DFT results

HSE06 on r2SCAN geometries gives a Zn atom (bonded to 4 O; 2.76 Å from the defect) at interstitial H (charge -1; as a hydroxyl; nearest metals Zn at 2.5 Å, In at 2.5 Å, In at 2.7 Å, Zn at 2.7 Å and Zn at 2.8 Å) in melt-quenched amorphous InGaZnO<sub>4</sub> (quench rate 270 K/ps) (remark: such values missed their lab check; a learned potential made the glass; the structure isn't a minimum in HSE06; it may ionize in a larger cell; metals trap two of the electrons, and in HSE06 such forms are almost never as stable as charge +1; includes a lasting rearrangement of the glass) an electric quadrupole interaction constant C_Q(⁶⁷Zn) of 24.0 MHz.